Calculated properties

Within r²SCAN, a neutral Ti-on-Mo antisite (site 2 of 2) in TiMo3Te8 (space group Cm) (24-atom cell, from the pure elements) (remark: doubtful: it includes the strain energy of another functional's geometry) is found to have an E_form of -1.13 eV. Within PBEsol, copper bismuth oxide (space group I4/mmm) is found to have a DOS within ~0.2 eV of EF of 0.317 states/eV per atom. ordered Mg0.5Cd0.5S0.5Se0.5 (space group Pm) was studied in LDA (remark: doubtful: it includes the strain energy of another functional's geometry), where its ΔEf equals -0.94 eV per atom. A Nb(Zr) center (site 3 of 3) in ordered Hf0.5Zr1.5CN (space group Pmm2) (1 out of 12) was studied in r²SCAN, where its substitution energy equals 1.08 eV. Within HSE06, an I(Te) center (site 1 of 2) in ordered ZnS0.5Se0.25Te0.25 (space group P3m1) (1 out of 8) is found to have a calculated largest gap near EF of 1.065 eV and a calculated energy gap between occupied and unoccupied states of 0.000 eV. A neutral Zr interstitial in Hf2Zr2Co2In5 (space group P2/m) (33-atom cell, from the pure elements) was studied in HSE06 (remark: doubtful: it includes the strain energy of another functional's geometry), where its E_form equals 2.99 eV. Within HSE06+D3(BJ), an ultrathin sheet of Ca3Cu2O4Br2 (space group I4/mmm) (1-layer slab) is found to have a DOS within ~0.2 eV of EF of 0.109 states/eV per atom. An ultrathin sheet of FGT (space group P63/mmc) (2L) was studied in TM, where its work function Φ equals 4.31 eV.